Simulation summary

At the r²SCAN ΔSCF level, a carbon interstitial in diamond cubic Si (space group Fd3̄m, No. 227) (charge 0, atom: Si with 4 Si at 2.33 to 2.36 Å, 3.3 Å from the defect) (remark: such values missed their lab check; one k-point can split like atoms by about 0.3 eV; the frozen core may make Si's shifts 10 to 20% too large) shows a Si 2p core-electron binding energy shift (ΔCEBE) relative to the pristine lattice of -0.24 eV, an initial-state contribution to the Si 2p core-level shift relative to the perfect crystal of -0.21 eV and a final-state term of the Si 2p CLS (referenced to the defect-free bulk) of -0.03 eV.
According to LAK + Boltzmann transport with a constant mean free path, orthorhombic Rb₅Cd₂Tl₁₁ (space group Amm2, No. 38) (r2SCAN-optimized geometry with lattice parameters a < c < b) (remark: the same calculation in r2SCAN missed its lab check; may not be converged; so anisotropic that a polycrystal's value can lie far from the mean) has a Hall carrier concentration nH at 295 K (from the magnitude of the mean RH) of 0.0828 ×10²² cm⁻³ and a Hall mobility μH at 295 K per nanometer of mean free path of 12.2 cm2/V·s.
At the r²SCAN+rVV10 level, a ferroelectric Pca2_1 ZrO₂(001) film sandwiched between Re(0001) electrodes under short-circuit conditions (8 cation planes thick, hcp Re strained to fit the film, abrupt single-domain model, polarization counted from cubic fluorite, at the interface that the polarization points away from) (remark: not checked against measurements; the electrode is strained by up to 6.0%) shows an areal number density of film O to electrode Re contacts of 22.5 per nm², a shortest distance from a film oxygen atom to an electrode rhenium atom of 2.07 Å, a mean separation of film O and electrode Re atoms in contact across the interface of 2.15 Å, an areal number density of film Zr to electrode Re contacts of 30.0 per nm², a shortest distance from a film zirconium atom to an electrode rhenium atom of 3.00 Å and a mean separation of film Zr and electrode Re atoms in contact across the interface of 3.36 Å.
At the CCSD(T)//ωB97X-D3(BJ) level, the gas-phase bond fission of SbCl₂(SH) yielding SbCl(SH) + Cl (remark: not checked against measurements) shows a dissociation energy at 0 K of 3.34 eV.
At the r²SCAN with half a core hole level, an O atom (of a hydroxyl; neighbours Zn at 1.98 Å (which has 4 O), Zn at 1.99 Å (5 O), In at 2.13 Å (5 O); H at 1.030 Å; 1.03 Å from the defect) at interstitial H (charge +1; as a hydroxyl; nearest metals Zn at 2.4 Å, Zn at 2.5 Å, Zn at 2.6 Å, Ga at 2.6 Å and In at 2.6 Å) in amorphous InGaZnO₄ quenched at 270 K/ps (smeared by 1 eV, energy axis anchored to the peak position measured for ZnO) (remark: such values missed their lab check; a learned potential made the glass) shows a X-ray absorption onset E_onset at the O K edge (0.25 Mb criterion) of 533.24 eV, a centroid energy of the O K-edge absorption spectrum between 528 and 548 eV of 540.65 eV, an oxygen K-edge absorption peak energy (1st of 2 peaks) of 537.1 eV and an O K-edge NEXAFS peak energy (2nd peak out of 2) of 542.0 eV.
According to PBEsol on HSE06 geometries, a nitrogen dopant on an oxygen site in cassiterite (SnO₂) (charge 0, spin 1/2, about C2v symmetry, nucleus: Sn with 5 O at 2.05 to 2.08 Å and 1 N at 2.11 Å, 2.11 Å from the atom with the most spin, mean of 2 alike) (remark: the isotropic part lacks core polarization) has a ¹¹⁹Sn isotropic hyperfine parameter of 352 MHz and a ¹¹⁹Sn dipolar hyperfine coupling T (A∥ = a_iso + 2T) of 8.02 MHz.
At the PBE0-D3(BJ)//ωB97X-D3(BJ) level, the gas-phase dissociative ionization e⁻ + TaF5(OH2) → TaF5 + H2O⁺ + 2 e⁻ (remark: not checked against measurements) shows a reaction threshold energy from thermochemistry at 0 K of 13.24 eV.
At the r²SCAN-D4//ωB97X-D3(BJ) level, the gas-phase dissociation RuMe2 → RuMe + CH3 (remark: not checked against measurements) shows a dissociation energy at 0 K of 2.30 eV.
According to HSE06 on r²SCAN geometries, a Ga atom (bonded to 4 O; 3.07 Å from the defect) at interstitial H (charge -1; as a hydroxyl; nearest metals Ga at 2.5 Å, Ga at 2.5 Å, Zn at 2.6 Å, Zn at 2.7 Å and Ga at 3.1 Å) in amorphous Ga-Zn oxide (Ga:Zn = 2:1) (remark: such values missed their lab check; a learned potential made the glass; metals trap two of the electrons, and in HSE06 such forms are almost never as stable as charge +1; includes a lasting rearrangement of the glass) has a ⁷¹Ga quadrupolar coupling constant C_Q of -8.6 MHz.
At the CCSD(T)//ωB97X-D3(BJ) level, Si(SiH₃)₃ → Si(SiH₃)₂ + SiH₃ (gas phase) (remark: not checked against measurements) shows a dissociation energy at 0 K of 2.64 eV.
At the r²SCAN+rVV10 level, OH-terminated a-Ta₂O₅ with 1.6 HF/nm² adsorbed (rearranged structure) (A = 1.27 nm² per surface cell) (remark: one patch of a glass that a learned potential made) shows a Q_Bader (mean, before modification) of surface O that ends up bonded to 1 added H of -1.20 e, a mean net atomic charge (Bader) after modification, surface O with 1 added H neighbors of -1.24 e, a mean O–Ta back-bond length before modification, for back bonds that stay intact, surface O bonded to 1 of the added H of 1.948 Å and a mean O–Ta back-bond length after modification, intact back bonds of surface O bonded to 1 added H of 2.100 Å.
According to PBE0-D3(BJ)//ωB97X-D3(BJ), the gas-phase dissociative electron attachment e⁻ + WCl5(AsH3) → WCl4(AsH3) + Cl⁻ (remark: not checked against measurements) has a reaction threshold energy from thermochemistry at 0 K of -0.85 eV.
At the ωB97M-V/SMD//B3LYP-D4 level, the intermediate in the aqueous cleavage of the Si-Si bond of Si(SiH3)3-SiH3 (a cluster model of silicon) by HF (3 further explicit waters, etchant at 1 mol/L, associative path; at this point: adduct) shows a Si(central)–Si(leaving) Wiberg index of 0.66, a net atomic charge of the silicon centre from intrinsic atomic orbitals of 0.31 e, an IAO partial charge of the leaving silicon atom of 0.11 e and a Wiberg bond index of the newly formed Si–F bond of 0.33.
At the r²SCAN level, bcc Mo(100) surface with one S adatom per surface cell (surface cell area 159 Å²) (remark: the bare face reconstructs in this cell) shows a mean Mo-S bond length between added atoms and substrate of 2.55 Å.
According to ωB97X-D3(BJ), the gas-phase reaction Ru(chd)(CO)2 + Si(OH)3(Si(OH)3) → Ru(Si(OH)3)2(chd)(CO)2 (second reactant: a molecular model of an oxygen vacancy, which is an Si-Si bond; surface modeled: silica; chd: 1,3-cyclohexadiene) has an entropy of reaction at 298 K and 1 bar of -229.3 J/(mol K) and a ΔZPE_rxn of 12.9 kJ/mol.
According to r²SCAN+rVV10, HfF4 adsorbed on α-cristobalite SiO2(101) with 4.9 single silanols per nm² (coverage 0.61 per nm², intact) has a surface preparation energy (distortion to the adsorption geometry) of 0.45 eV, an adsorbate distortion energy of 0.71 eV, an adsorbate-slab interaction energy, excluding deformation energies of -2.85 eV, an adsorption energy contribution from nonlocal vdW correlation of -0.24 eV, a change in vibrational zero-point energy (ZPE) due to adsorption of 0.03 eV and a maximum adsorbate vibrational wavenumber (harmonic approximation) of 698 1/cm.
According to r²SCAN, the vacancy–magnesium complex (Vac(O)–Mg(Zr)) in baddeleyite (ZrO₂) (net charge 0, at the O lattice position having 3 Zr atoms 2.05 to 2.16 Å away) has an O Bader charge (one atom, 3.7 Å from the defect center) of -1.37 e, an O Bader charge (one atom, 5.2 Å from the defect center) of -1.33 e and a Zr Bader charge (one atom, 5.7 Å from the defect center) of 2.66 e.
At the ωB97M-V/SMD//B3LYP-D4 level, the intermediate in the aqueous cleavage of the Si-C bond of Si(OH)3-CH2SiH3 (a cluster model of SiC or SiCO) by F⁻ with NH4⁺ (3 further explicit waters, etchant at 1 mol/L, its parts already together, associative path; at this point: adduct) shows a Wiberg bond index of the Si–C bond to the leaving group of 0.73, a net atomic charge of the silicon centre from intrinsic atomic orbitals of 1.80 e, an IAO partial charge of the leaving carbon atom of -1.11 e and a Wiberg bond index of the newly formed Si–F bond of 0.39.
According to PBEsol + Boltzmann transport with a constant relaxation time, TiGeSb (space group P4/nmm) (r2SCAN structure) (remark: the same calculation in r2SCAN missed its lab check on Hall coefficients for a constant mean free path; a component's sign depends on the scattering that is assumed; so anisotropic that a polycrystal's value can lie far from the mean) has a weak-field ordinary Hall coefficient at 295 K with the magnetic field along the a axis of -1.08 ×10⁻¹⁰ m³/C, an ordinary Hall resistivity per unit field ρH/B at 295 K for weak B along c (negative for electron-like conduction) of 2.36 ×10⁻¹⁰ m³/C and an ordinary Hall coefficient R0 in the weak-field limit at 295 K, averaged over directions (negative for electron-like carriers) of 0.068 ×10⁻¹⁰ m³/C.
At the LAK level, cubic CaPd₃O₄ (space group Pm3̄n, No. 223) (structure optimized with r2SCAN) (remark: it has a gap, or nearly one, in some functional, so may be no metal) shows a vF (Fermi-surface average) of 2.03 ×10⁵ m/s.
At the harmonic transition-state theory on r²SCAN+rVV10//rev-vdW-DF2 level, the reaction SiCl2OH* → SiClOH* + Cl* on Si-terminated tetragonal WSi2(112) (remark: the same calculation in rev-vdW-DF2 missed its lab check on barriers; the saddle is mainly another motion than the bond's breaking) shows a 200 °C forward rate constant, log10(k/s⁻¹) of 9.1, a 300 °C forward rate constant, log10(k/s⁻¹) of 9.7, a 400 °C forward rate constant, log10(k/s⁻¹) of 10.2 and a log₁₀(k_−1/s⁻¹), reverse step, per site with θ = 1 for each reacting adsorbate, T = 300 °C of 6.6.
According to transition-state theory on ωB97M-V//r²SCAN+rVV10, the reaction Ru(dmbd)(CO)2* + H2 → RuH(CO)2(dmbd·H)* on amorphous Al₂O₃ with 7.2 OH sites per square nanometer on which Ru(dmbd)(CO)₃ has released CO to leave adsorbed Ru(dmbd)(CO)₂ (cell footprint 1.11 nm², gas pressure set to 10 Pa) (remark: not checked against measurements; a higher saddle may lie on the way; an unconfirmed saddle; from a constrained structure, not a true saddle; one patch of a glass that a learned potential made; the product can fall back, so it assumes a further step that takes 1 s; the slab has a lower form) has a common logarithm of the net per-site reaction rate in s⁻¹ at 150 °C, competition from other reactions ignored of -11.8, a common logarithm of the net per-site reaction rate in s⁻¹ at 250 °C, competition from other reactions ignored of -11.4, a common logarithm of the net per-site reaction rate in s⁻¹ at 350 °C, competition from other reactions ignored of -11.2 and a common logarithm of the net per-site reaction rate in s⁻¹ at 450 °C, competition from other reactions ignored of -11.0.
According to HSE, a manganese dopant on a gallium site in corundum-type Ga₂O₃ (remark: this method missed its lab check on levels) has an E_ZPL (hole capture, initial charge 0) of 2.45 eV, a structural relaxation energy after a defect of charge 0 captures a hole of 1.25 eV, a mean phonon energy ħω for hole capture at q = 0 of 64 meV, a lower bound on the HR factor for hole capture at charge 0 of 19.4, a ΔEb (classical, nonradiative hole capture, q = 0) of 0.29 eV and a photoluminescence peak energy for radiative recombination of a valence-band hole with the defect in charge state 0 of 1.20 eV.
According to PBEsol + dilute-defect thermodynamics, orthorhombic TiSi₂ (space group Fddd, No. 70) (0.2 at% Ti above stoichiometry, a = short axis, b = intermediate axis, c = long axis) (remark: the same calculation in r2SCAN missed its lab check on diffusion in compounds) has an effective diffusion activation energy along [100] at 300 °C, Si vacancy mechanism, sum of formation and migration energies of 2.38 eV, an effective diffusion activation energy along [100] at 300 °C, Ti vacancy mechanism, sum of formation and migration energies of 8.05 eV, an Ea,eff(Si_i, ∥a, 300 °C), formation plus migration of 3.38 eV and an Ea,eff(Ti_i, ∥a, 300 °C), formation plus migration of 3.34 eV.